HSE06 predicts that Sr2CaV2O7 (space group Amm2) (remark: doubtful: it includes the strain energy of another functional's geometry) has a mixing enthalpy with respect to I4/mmm Sr3V2O7 and I4/mmm Ca3V2O7 of 8.725 meV per atom. BEEF-vdW gives orthorhombic ordered Sr1.5Ca1.5V2O7 (space group Cmmm) (remark: doubtful: it includes the strain energy of another functional's geometry) a mixing enthalpy with respect to I4/mmm Sr3V2O7 and I4/mmm Ca3V2O7 of 8.300 meV per atom.